Calculated properties

formula; symmetry; functional; V/N [Å^3/atom]
Pd6Sb2As; No. 189; r2SCAN; 17.0
LiGe2As3; Cmc21; r2SCAN; 23.2